r2SCAN+rVV10, harmonic run on TiSb2 (I4/mcm), element: Sb finished: root-mean-square displacement of Sb along one axis at 298 K by r2SCAN with dispersion forces = 0.077 Å
r2SCAN+rVV10, harmonic run on marcasite-type OsSb₂, element: Sb finished: root-mean-square displacement of Sb along one axis at 298 K by r2SCAN with dispersion forces = 0.061 Å
r2SCAN+rVV10, harmonic run on TbSb₂ (Cmce, No. 64) finished: root-mean-square displacement of Sb along one axis at 298 K by r2SCAN with dispersion forces = 0.089 Å